DFT results

ZB ZnS containing 25% magnesium (cation basis), 0 GPa, Zn36Mg12S48 quasirandom supercell, single configuration
functional: HSE06 on r2SCAN+rVV10 geometries
remark: not checked against measurements
total energy relative to the wurtzite structure: 2.3 meV per formula unit

bare α-quartz SiO2(0001), closed by siloxane bridges, etch step (*O)4Si + HF(g) → (*O)3SiF + *OH (HF breaking the Si-O back bond), simulation cell with a 1.44 nm² cross-section parallel to the surface
functional: ωB97M-V//r2SCAN+rVV10
remark: not checked against measurements
reaction energy relative to the separated reactants, at the most favorable site found: -1.06 eV

InP (110) surface, no adsorbates, etch step (*Cl)(*PCl)InCl2 → the surface without it + InCl3(g) (InCl3 leaving; once the site has reacted with 3 Cl2), simulation cell with a 1.47 nm² cross-section parallel to the surface
functional: HSE06-D3(BJ)//r2SCAN+rVV10
remark: not checked against measurements
ΔEr for forming the separated products: 1.82 eV
desorption energy (E_des) of the gas-phase product: 1.82 eV

HI on CH2CHCHCH2/Ru(0001) at a precoverage of 2.0 CH2CHCHCH2/nm², 1.02 nm² of surface per periodic cell
functional: RPBE//rev-vdW-DF2
remark: the same calculation in rev-vdW-DF2 missed its lab check on clean surfaces
adsorption energy, with more negative values meaning stronger binding: 0.05 eV

amorphous Ga-Zn oxide (Ga:Zn = 1:1), O atom (neighbours Ga at 1.85 Å (which has 4 O), Ga at 1.86 Å (5 O), Zn at 2.00 Å (4 O); 1.65 Å from the defect) at an O vacancy (charge +2; the missing O was bonded to 2 Ga and 1 Zn; nearest metals Zn at 1.8 Å, Ga at 2.0 Å, Ga at 2.4 Å, Ga at 3.0 Å and Zn at 3.2 Å)
functional: r²SCAN
remark: such values missed their lab check; a learned potential made the glass
C_Q (e²qQ/h) of ¹⁷O: 5.99 MHz
quadrupolar asymmetry parameter ηQ: 0.58

bare anatase TiO2(001), recoil ejection of O from the surface, oxygen at a depth of 0.01 Å from the slab's highest atom, attached through 2 O–Ti bonds, recoiling perpendicularly outward, 0 K, 1.28 nm² cell
functional: r²SCAN
remark: not checked against measurements
unrelaxed removal energy of neutral O (all atoms fixed): 8.67 eV

elementary step HCHO* → HCO* + H* on C6H6-covered Mo(110) with 1.7 preadsorbed C6H6 per nm², 1.75 nm² of surface per periodic cell
functional: optB88-vdW//rev-vdW-DF2
remark: the same calculation in rev-vdW-DF2 missed its lab check on clean surfaces' barriers
forward activation barrier from the adsorbed reactant: 0.41 eV
ETS − E(separately adsorbed products): 0.88 eV

cubic In2O3, defect pair of a substitutional Ti impurity at the In site and the In vacancy (TiIn–VIn), charge -2, on the In site with 6 O at 2.18 Å and the In site with 6 O at 2.13 to 2.23 Å, atom: O with 3 In at 2.04 to 2.13 Å, 2.5 Å from the defect
functional: HSE06 ΔSCF on r2SCAN geometries
remark: such values missed their lab check
O 1s BE shift vs. pristine crystal: -1.56 eV

β-Si3N4(0001) functionalized with 6.0 NH2 and 6.0 NH per square nanometer, reaction N-H* + B(OiPr)3 → N-B(OiPr)2* + iPrOH (first ligand exchange), calculated in a cell of 1.50 square nanometers
functional: rev-vdW-DF2//r2SCAN+rVV10
remark: r2SCAN+rVV10 missed its lab check on barriers; a higher saddle may lie on the way
reaction barrier with respect to the adsorbed initial state: 1.39 eV
transition-state energy relative to the separated reactants: 0.68 eV
reverse energy barrier from the product state before desorption: 1.12 eV
effective barrier with desorption included (largest climb from any state to a later one along the reaction path): 1.39 eV

the aqueous cleavage of the Si-N bond of Si(OH)F2-NHSiH3 (a cluster model of silicon nitride) by F⁻ with NH4⁺, 3 further explicit waters, etchant at 1 mol/L, its parts already together, associative path
functional: r2SCAN-D4/SMD//B3LYP-D4
remark: this method missed its lab check; in ωB97M-V/SMD it lies below a neighboring minimum, so is no barrier from that side
free energy of the H-transfer transition state TS3 relative to the isolated reactants at 25 °C: -0.2 kJ/mol

GaN(0001) with 0.75 ML OH and 0.25 ML H2O together capping every top Ga atom, Cl atom (bonded to Ga of the surface; accepting an H bond from O) of reacted SiMe3Cl (split into C3H10OSi (with OH from the slab, with no bond to the surface) and Cl (on Ga)), areal coverage of 0.95 per square nanometer
functional: HSE06 ΔSCF on r2SCAN+rVV10 geometries
remark: its lab check passed, but had no case like this; the slab has an unscreened polarization field; the surface is metastable, as it has a lower form; the slab's own field lowers the top's lines by roughly 0.2 eV against the substrate's; other products may be lower
Cl 2p3/2 binding energy (referenced to the vacuum level of the adsorbate-free surface, calibrated to one measured line): 203.55 eV

pristine (0001) facet of α-phase Al2O3, Si atom (bonded to 3 H, and to O of the surface) of intact adsorbed SiH3Cl, areal coverage of 0.73 per square nanometer
functional: PBEsol ΔSCF on r2SCAN+rVV10 geometries
remark: not checked against measurements; partly dissociated, with a bond stretched by over 18%; at best metastable, as a reacted form is lower; a bond of the surface opens
Si 2p3/2 core-level shift with respect to gaseous SiH3Cl (its Si bound to 3 H and Cl): -0.61 eV

lone S atom on free-standing monolayer h-BN with a four-atom defect hole consisting of one N site and its three neighbouring sites, at the transition state for permeation
functional: HSE06-D3(BJ) on r2SCAN+rVV10 geometries
remark: bonds of the sheet break open; the top is no saddle, but the path's highest minimum
total magnetic moment: 0.00 μB
magnitude of the largest atomic moment opposing the main one, in its PAW sphere: 0.56 μB
max. local moment magnitude (PAW sphere): 0.57 μB
calculated Γ-point band gap (68-atom sheet supercell): 1.45 eV

4H-SiC (P63mc), interstitial C next to interstitial N, in its lowest form at each charge
functional: DD-r2SCAN
remark: not checked against measurements
relaxation volume in charge state -1 with the Fermi level at the valence band maximum: 19.7 Å3
relaxation volume ΔV_rel of the -1 charge state, Fermi energy at the conduction band edge: 19.2 Å3
slope of defect formation energy vs. (001) biaxial tensile strain, charge state -1, Fermi level at VBM: -561 meV/%
strain derivative of the defect formation energy for uniaxial stress along [100] (tensile strain positive), charge state -1, EF at the VBM, minimum over defect orientations: -429 meV/%
formation energy change per unit tensile strain under [100] uniaxial stress, highest value over orientations, q = -1, EF at the valence band maximum: -94 meV/%

aqueous H2O2/HCl oxidation of the Si-H bond, with Si(SiH3)(OH)2-H as a cluster model of silicon, microsolvated by 3 additional waters, 1 M etchant with its components preassociated, oxidation via a stepwise route
functional: ωB97M-V/C-PCM//B3LYP-D4
remark: this method missed its lab check
Gibbs free energy barrier at 25 °C (largest rise from the reactants or any preceding minimum): 102.7 kJ/mol
lg(k/s⁻¹) per bond from Eyring theory at 25 °C and c(preassociated etchant) = 1 mol/L: -5.2

anatase cell of 16 TiO2 units in which gadolinium replaces 1 of the titanium atoms and fluorine replaces 1 of the oxygen atoms, lowest-energy arrangement found, stress-free relaxation, space group Pm, anatase axes a ≤ b, mechanically clamped single domain at 0 K
functional: PBEsol
remark: the same calculation in r2SCAN+rVV10 missed its lab check; functionals give different space groups; the cell is polar, so this may be a frozen ferroelectric's response
dielectric constant along b between fields of ±1 MV/cm: 68.1
induced polarization along b at 1 MV/cm (stiffer sense): 5.71 μC cm⁻²
ESD at 1 MV/cm along b (stiffer bias polarity): 2.80 J/cm³
induced polarization along b at 1 MV/cm for the field polarity with the larger response: 6.17 μC cm⁻²
stored energy density ∫E dP from 0 to 1 MV/cm along b, on the softer side of the P–E curve: 3.15 J/cm³